Simulation summary

AgCu₃Nb₆ (Amm2), (010) biaxial strain, ε = -2.25% | r2SCAN | lowest ω_opt(Γ) (< 0 if imaginary) 48.06 1/cm
ordered Mg₀.₅Cd₀.₅Te (R3m), -3% axial strain along [0001] at fixed cross-section | HSE06 | calculated minimum direct band gap 2.192 eV | E(ε) − E(0) 6.511 meV/atom | σ (uniaxial, tension positive) -1.950 GPa
Cu₂Pt₃Ge (Cmmm), fixed Ni₃Cu₂Ge cell | PBEsol | lowest ω_opt(Γ) (< 0 if imaginary) 109.3 1/cm
Hg₃Mg₃S₄Te₂ (P3m1) | MS0 | formation energy per atom -0.7 eV/atom
Zr₄P₂Se₃S (Pm), -2.25% axial strain along [100] at fixed cross-section | LDA (remark: doubtful) | mean density of states in a window of roughly ±0.2 eV centred on E_F 0.360 states/eV per atom
HgSr₂O₃ (R3̄m) | PBEsol (remark: doubtful: two programs disagree under PBEsol) | CBM effective mass 0.61 m₀
Cs2Pb2STe2 (C2/m) | PBEsol (remark: doubtful) | static relative permittivity 15
Al₄Ga₂N₃As₃ (Pmm2) | PET-OMAD-S (machine-learned potential) | lowest ω_opt(Γ) (< 0 if imaginary) 60.65 1/cm